r2SCAN+rVV10 run on Ga2Te5 (C2/m) finished: ρ_calc = 5.73 g/cm^3, energy relative to the most stable decomposition products = 7 meV per atom, atomization energy per atom = 2.91 eV per atom; vs expt.: Ga2Te5 (tetragonal, I4/m): density 5.85 g/cm³ (single crystal, directly measured density)
r²SCAN run on KBa2Nb3O9 (P-3m1) finished: ρ_calc = 6.06 g/cm^3, energy relative to the most stable decomposition products = -3 meV per atom, atomization energy per atom = 6.35 eV per atom, electronic DOS g(E_F) = 0.21 per eV per atom